| Formula | Space group | Theory | Volume [Å³/atom] |
|---|---|---|---|
| Tl$_{4}$Cu$_{2}$Fe$_{4}$O$_{9}$ | P-1 | r²SCAN+rVV10 | 16.1 |
| LiSbF$_{6}$ | P4$_{2}$/m | GGA-PBE | 17.4 |